DFT results

Formula; Symmetry; Case; Method; Cell volume per atom [A^3/atom]
ordered AlP₀.₈Sb₀.₂; R3m; (0001) biaxial strain, ε = +0.5%; PET-OMAD-S (machine-learned potential); 22.1
Lu₂In₂GaN₅; R-3m; -; r²SCAN+D3(BJ); 12.1
Fe₂CoGe; P4/mmm; (100) biaxial strain, ε = +0.5%; r2SCAN; 12.3
ordered Sc₀.₅Al₀.₅N; C2/m; -; PBEsol; 11.5
VRuRhZn; F-43m; -; BLYP; 14.2
Ni₂Al₃; P6₃/mmc; -; r2SCAN; 14.5
B4P2AsSb; R3m; at 12 GPa; PBEsol; 12.6
KMg4Sb3; R-3m; +1% biaxial strain in the (0001) plane; HSE06; 31.0
Nb3Ge5As; C2; -; rev-vdW-DF2; 16.8
ScMnRuSi₂; I-4m2; -; MACE-MPA-0 (machine-learned potential); 15.5
GaCl₂I; P-1; at 2 GPa; HSE06+D3; 28.8
ordered Ga₀.₅Al₀.₅As; P3m1; (0001) biaxial strain, ε = +0.5%; r2SCAN; 23.0
černýite (Cu₂CdSnS₄); -; -; r²SCAN+D3(BJ); 20.8
AlSe; Immm; -; SevenNet-l3i5 (machine-learned potential); 20.3
LuCuSnS3; P21/m; -; PBEsol; 20.0
La₈AgAuAl₂; I4/mmm; -; PBEsol; 28.0